Simulation summary

formula & functional & remark & thermodynamic threshold energy at 0 K [eV] \\
\hline
gas-phase dissociative electron attachment e⁻ + Ir(MeCp)(C2H4)2 → Ir(MeCp)(C2H4)⁻ + C2H4 & PBE0-D3(BJ)//ωB97X-D3(BJ) & not checked against measurements & 1.40 \\
gas-phase ion-pair formation e⁻ + MoCp(allyl)(CO)2 → Mo(allyl)(CO)2⁺ + Cp⁻ + e⁻ & ωB97M-V//ωB97X-D3(BJ) & not checked against measurements & 9.68 \\